DFT results

Formula; Symmetry; Theory; Remark; Highest zone-center phonon [cm-1]
TlAg2CsSe2; P-3m1; GGA-PBEsol; without LO-TO splitting; 155
Ag3AsSe4; P-43m; GGA-PBEsol; without LO-TO splitting; 221
TiZrCa2O6; P4/mmm; GGA-PBEsol; without LO-TO splitting; 820
Y3O2; R-3m; GGA-PBEsol; without LO-TO splitting; 351